Simulation summary

Task: estimate the r2SCAN result for Zr24GeO47 (P1).
Answer: shear modulus of elasticity 87 GPa and Young's modulus 226 GPa